Calculated properties

* mercury cadmium zinc telluride Hg2Cd2ZnTe5 (I-4m2, no. 119): r2SCAN ρ_calc 6.50 g/cm³, formation energy with respect to competing phases 11 meV/atom, cohesive energy (E_coh) 2.00 eV/atom
* magnesium vanadium nitride Mg2VN3 (Cmc21, no. 36): DD-r2SCANH excess of the smallest direct bandgap over the fundamental bandgap at the DD-r2SCANH level 0.36 eV
* Cu6CdFe2Sn3S12 (I-4, no. 82), (106) facet: r2SCAN (remark: may be polar) surface formation energy 0.50 J m-2
* BaNi2(AsO4)2 (R-3, no. 148): Boltzmann equation in r2SCAN+U (remark: without scattering by spins) ratio of the largest to the smallest principal lattice thermal conductivity at 300 K in r2SCAN with a Hubbard U correction 2.51, smallest eigenvalue of the κ_lat tensor (r2SCAN+U, T = 300 K) 1.85 W/mK, directionally averaged κL at 300 K (BTE, r2SCAN+U) 3.72 W/mK
* MgTe (Fm-3m): HSE06 calculated band gap Eg 1.07 eV [expt.: MgTe (phase not stated): band gap 3.49 eV]
* KBaGa (P-3m1), (0001) surface: PBEsol E_vac − EF 2.25 eV
* intermetallic Co2FeGa (Fm-3m, no. 225), (331) facet: r2SCAN E_vac − EF 4.39 eV
* CsCl-type RhGa: r2SCAN modulus of rigidity (G) 77 GPa, E 206 GPa
* lutetium iron scandium oxide LuFe2ScO6 (P3, no. 143), temperature: 300, mass of: Sc, mass: 175.0: Boltzmann equation in r2SCAN, with Sc's mass set to 175 average frequency-normalised phonon broadening at 300 K from Boltzmann transport in r2SCAN with a modified mass for one element 2.10 %, wave-like tunneling fraction of the lattice thermal conductivity at 300 K from the Boltzmann transport equation in r2SCAN with the mass of one element altered 8.21 %, four-phonon scattering fraction for heat-carrying modes at 300 K from the Boltzmann transport equation with r2SCAN and an altered atomic mass for one element 4.5 %, Λ50 at 300 K (phonon BTE, r2SCAN, mass of one element changed) 64.8 nm
* Mg2Cd3Se5 (I-4m2): r2SCAN+rVV10 modulus of rigidity (G) 15 GPa, E 42 GPa
* niobium molybdenum boride Nb2MoB2 (P4/mbm, no. 127), (201) facet: r2SCAN surface formation energy 3.12 J m-2
* cesium telluride Cs2Te2 (Pbam, no. 55): HSEsol enthalpy of formation -1.00 eV/atom
* CsNaTiO3 (Cmcm), temperature: 300: HSE06 c-axis lattice thermal conductivity at 300 K from the Boltzmann transport equation with HSE06 6.42 W/mK
* hexagonal gadolinium indate: r2SCAN ρ_calc 7.38 g/cm³, formation energy with respect to competing phases -5 meV/atom, cohesive energy (E_coh) 5.78 eV/atom
* Zr3FeCo8 (R3m): r2SCAN maximum on-site magnetic moment 3.15 μ_B, saturation magnetic polarisation Js 0.92 T, abs(P(EF)) 22 %, E(lowest non-FM order) − E(FM) 24 meV per magnetic atom
* Ba4Se3Br (I4/mmm, no. 139): r2SCAN+rVV10 (remark: without scattering by electrons; metallic, and in good metals electrons carry most of the heat; the lattice part leaves out scattering by electrons, so may be too high) aa component of the lattice thermal conductivity tensor at 300 K (BTE with r2SCAN force constants) 9.55 W/mK, κph(300 K) parallel to b from the Peierls–Boltzmann equation at the r²SCAN level 9.55 W/mK, κL along c at 300 K (r2SCAN-BTE) 7.96 W/mK, lattice contribution to the thermal conductivity at 300 K (directional average, single isotope per element, r2SCAN + BTE) 9.15 W/mK, lattice thermal conductivity along the most conductive direction at 300 K (BTE, r2SCAN) 9.55 W/mK